Simulation summary

crystal & space group & method & result \\
\hline
PtGeS4 & C2/m & r2SCAN+rVV10 & Pt RMS displacement per axis at 298 K 0.066 Å; Ge RMS displacement per axis at 298 K 0.082 Å; S RMS displacement per axis at 298 K 0.081 Å \\
ferrobustamite (Ca$_5$FeSi$_6$O$_{18}$) & - & r2SCAN+U & Ca RMS displacement per axis at 298 K 0.082 Å; Fe RMS displacement per axis at 298 K 0.078 Å; Si RMS displacement per axis at 298 K 0.068 Å; O RMS displacement per axis at 298 K 0.095 Å \\
ZnC$_6$H$_2$O$_4$N$_2$·2H$_2$O & No. 2 & r2SCAN+rVV10 & Zn RMS displacement per axis at 298 K 0.120 Å; C RMS displacement per axis at 298 K 0.114 Å; O RMS displacement per axis at 298 K 0.137 Å; N RMS displacement per axis at 298 K 0.114 Å; H RMS displacement per axis at 298 K 0.177 Å \\
Heusler Co$_2$HfSn & No. 225 & r2SCAN & Co RMS displacement per axis at 298 K 0.069 Å; Hf RMS displacement per axis at 298 K 0.057 Å; Sn RMS displacement per axis at 298 K 0.061 Å \\
Ca2TeF2 & I4/mmm & r2SCAN & Ca RMS displacement per axis at 298 K 0.096 Å; Te RMS displacement per axis at 298 K 0.104 Å; F RMS displacement per axis at 298 K 0.099 Å \\
SrCdOS & P63mc & r2SCAN & Sr RMS displacement per axis at 298 K 0.100 Å; Cd RMS displacement per axis at 298 K 0.112 Å; O RMS displacement per axis at 298 K 0.102 Å; S RMS displacement per axis at 298 K 0.105 Å \\
Ca$_3$ScRhO$_6$ & No. 167 & r2SCAN & Ca RMS displacement per axis at 298 K 0.078 Å; Sc RMS displacement per axis at 298 K 0.064 Å; Rh RMS displacement per axis at 298 K 0.055 Å; O RMS displacement per axis at 298 K 0.084 Å \\
Lu$_2$GeO$_5$ & No. 62 & r2SCAN & Lu RMS displacement per axis at 298 K 0.062 Å; Ge RMS displacement per axis at 298 K 0.056 Å; O RMS displacement per axis at 298 K 0.074 Å \\
Ba3Ag2Zn2P4 & P-3m1 & r2SCAN+rVV10 & Ba RMS displacement per axis at 298 K 0.093 Å; Ag RMS displacement per axis at 298 K 0.097 Å; Zn RMS displacement per axis at 298 K 0.114 Å; P RMS displacement per axis at 298 K 0.095 Å \\
LaRu$_3$B$_2$ & No. 191 & r2SCAN & La RMS displacement per axis at 298 K 0.111 Å; Ru RMS displacement per axis at 298 K 0.065 Å; B RMS displacement per axis at 298 K 0.075 Å \\
Ba3Si2B6O16 & P-1 & r2SCAN & Ba RMS displacement per axis at 298 K 0.085 Å; Si RMS displacement per axis at 298 K 0.066 Å; B RMS displacement per axis at 298 K 0.073 Å; O RMS displacement per axis at 298 K 0.088 Å \\
Pr2MgNi2 & P4/mbm & r2SCAN & Pr RMS displacement per axis at 298 K 0.099 Å; Mg RMS displacement per axis at 298 K 0.117 Å; Ni RMS displacement per axis at 298 K 0.125 Å \\
ZnCoP$_2$O$_7$ & No. 14 & r2SCAN+U & Zn RMS displacement per axis at 298 K 0.084 Å; Co RMS displacement per axis at 298 K 0.077 Å; P RMS displacement per axis at 298 K 0.066 Å; O RMS displacement per axis at 298 K 0.091 Å \\
InTa$_7$O$_{19}$ & No. 188 & r2SCAN & In RMS displacement per axis at 298 K 0.092 Å; Ta RMS displacement per axis at 298 K 0.063 Å; O RMS displacement per axis at 298 K 0.087 Å \\
RbIO2F2 & Pca21 & r2SCAN & Rb RMS displacement per axis at 298 K 0.166 Å; I RMS displacement per axis at 298 K 0.136 Å; O RMS displacement per axis at 298 K 0.189 Å; F RMS displacement per axis at 298 K 0.202 Å \\
Sr2RhIrO8 & P-1 & r2SCAN & Sr RMS displacement per axis at 298 K 0.091 Å; Rh RMS displacement per axis at 298 K 0.073 Å; Ir RMS displacement per axis at 298 K 0.071 Å; O RMS displacement per axis at 298 K 0.100 Å \\